Computed values

Br3 Nb1 Te1 (P2/c, monoclinic) | PBEsol+DMFT | largest screened d-shell local moment in the paramagnetic phase: 0.044 Bohr magnetons | largest instantaneous d-electron local moment: 1.592 Bohr magnetons